amorphous InGaZnO₄ (a-InGaZnO₄), Ga atom (bonded to 4 O; 2.96 Å from the defect) at an O vacancy (charge 0; the missing O was bonded to 1 In and 2 Ga; nearest metals Ga at 1.9 Å, In at 2.2 Å, Ga at 3.0 Å, In at 3.0 Å and Zn at 3.5 Å) by r²SCAN (remark: not checked against measurements; a learned potential made the glass; includes a lasting rearrangement of the glass; with the core hole its sign may differ) -> initial-state Ga 1s core-level binding energy shift relative to the Ga average in the defect-free film -0.03 eV, Ga 1s binding energy shift without final-state effects, relative to the same atom in the absence of the defect 0.15 eV